Simulation summary

Within r2SCAN+rVV10, ordered Hg0.5Zn0.5Se in P-4m2 is found to have a Hg-projected mean phonon frequency of 61 cm-1, a Zn-projected mean phonon frequency of 140 cm-1 and a Se-projected mean phonon frequency of 155 cm-1. LiSrPO4 in P61 was studied in r2SCAN meta-GGA, where its Li-projected mean phonon frequency equals 449 cm-1, its Sr-projected mean phonon frequency equals 131 cm-1, its P-projected mean phonon frequency equals 642 cm-1 and its O-projected mean phonon frequency equals 491 cm-1. YSc2AlS6 in R3 was studied in r2SCAN meta-GGA, where its Y-projected mean phonon frequency equals 145 cm-1, its Sc-projected mean phonon frequency equals 208 cm-1, its Al-projected mean phonon frequency equals 240 cm-1 and its S-projected mean phonon frequency equals 234 cm-1. Within r2SCAN+rVV10, Ga2TeSe2 in Cc is found to have a Ga-projected mean phonon frequency of 170 cm-1, a Te-projected mean phonon frequency of 114 cm-1 and a Se-projected mean phonon frequency of 142 cm-1. SrAgSeF in P4/nmm was studied in r2SCAN meta-GGA, where its Ag-projected mean phonon frequency equals 74 cm-1, its Sr-projected mean phonon frequency equals 125 cm-1, its Se-projected mean phonon frequency equals 126 cm-1 and its F-projected mean phonon frequency equals 247 cm-1. YCu2O4 in I41/a was studied in r2SCAN meta-GGA, where its Y-projected mean phonon frequency equals 184 cm-1, its Cu-projected mean phonon frequency equals 252 cm-1 and its O-projected mean phonon frequency equals 444 cm-1. Within r2SCAN+U, BaSr7MnTi7O24 in R3m is found to have a Ba-projected mean phonon frequency of 131 cm-1, a Sr-projected mean phonon frequency of 125 cm-1, a Mn-projected mean phonon frequency of 322 cm-1, a Ti-projected mean phonon frequency of 303 cm-1 and an O-projected mean phonon frequency of 390 cm-1. olivine-type Li2ZnBr4 was studied in r2SCAN meta-GGA, where its Li-projected mean phonon frequency equals 198 cm-1, its Zn-projected mean phonon frequency equals 148 cm-1 and its Br-projected mean phonon frequency equals 99 cm-1.